First-principles data

[PBEsol] magnesium cadmium tin oxide MgCdSn₂O₄ in Pm, no. 6, on the lattice of MgCdZn2O4: mean density of states in a window of roughly ±0.2 eV centred on E_F = 0.202 states/eV per atom
[PBE] 2H-CSi, +0.75% biaxial strain in the (0001) plane: strain energy E_s = 2.021 meV/atom, average in-plane stress (tensile positive) = 4.257 GPa